First-principles data

[r2SCAN+rVV10] α-AlF3(01-12) with one added AlF3 unit, reaction Al* + F* + CF3COOH(g) → Al(CF3COO)* + HF(g) at the added Al atom (originally bonded to 5 F), 1.92 nm² cell (remark: not checked against measurements; a state may be metastable): energy change on ligand uptake = -0.20 eV
[ωB97M-V//r2SCAN+rVV10] GaF₃(01-12) surface with one added formula unit of GaF₃, reaction GaBr2* + F* + SiBr4(g) → GaBr3* + SiFBr3(g) at the added Ga atom (originally bonded to 6 F), 2.01 nm^2 surface supercell (remark: not checked against measurements; a state may be metastable): energy change on ligand uptake = -0.71 eV
[RPBE//r2SCAN+rVV10] 3/4-ML F-covered GaN(0001) (ML = one F per top Ga), reaction Ga(Me2amd)2* + F* + H(Me2amd)(g) → Ga(Me2amd)3* + HF(g) (Me2amd = N,N'-dimethylacetamidinate) at a top Ga atom (originally bonded to 3 N and 3 F), 1.40 nm^2 surface supercell (remark: not checked against measurements; a state may be metastable; the polar slab has an unscreened field): energy change on ligand uptake = 1.50 eV
[rev-vdW-DF2//r2SCAN+rVV10] HfF₄(100) surface with one added formula unit of HfF₄, reaction Hf* + CO(g) → Hf(CO)* at the added Hf atom (originally bonded to 6 F), 1.52 nm^2 surface supercell (remark: not checked against measurements): energy change on ligand uptake = -0.46 eV
[rev-vdW-DF2//r2SCAN+rVV10] BaF₂ (111), reaction Ba* + F* + H(Me2amd)(g) → Ba(Me2amd)* + HF(g) (Me2amd = N,N'-dimethylacetamidinate) at a top Ba atom (originally bonded to 7 F), 1.48 nm^2 surface supercell (remark: not checked against measurements): energy change on ligand uptake = 1.36 eV
[r2SCAN+rVV10] m-HfO₂(-111) fluorinated to 18.3 F per nm², reaction Hf(acac)3* + F* + Hacac(g) → Hf(acac)4* + HF(g) at a top Hf atom (originally bonded to 6 F; already out on the surface, 6.3 Å from its lattice site), rebuilt surface geometry, in-plane cell area 1.31 nm² (remark: not checked against measurements; a state may be metastable; crowded by its periodic images; the surface has many rebuilt forms, and lower ones may exist; the surface is metastable, as it has a lower form): energy change on ligand uptake = 0.69 eV
[r2SCAN+rVV10] β-ZrF₄(100) + 1 ZrF₄ unit, reaction Zr(NMe2)2* + F* + Ga(NMe2)3(g) → Zr(NMe2)3* + GaF(NMe2)2(g) at the added Zr atom (originally bonded to 6 F), 1.54 nm^2 surface supercell (remark: not checked against measurements; a state may be metastable): energy change on ligand uptake = -0.26 eV
[ωB97M-V//r2SCAN+rVV10] fluorinated α-Al₂O₃ (0001) surface with an F coverage of 10.2 nm⁻², reaction Al* + F* + CH4(g) → Al(CH3)* + HF(g) at a top Al atom (originally bonded to 3 F and 3 O), rebuilt surface geometry, in-plane cell area 1.37 nm² (remark: not checked against measurements; a state may be metastable; the surface has many rebuilt forms, and lower ones may exist): energy change on ligand uptake = 1.94 eV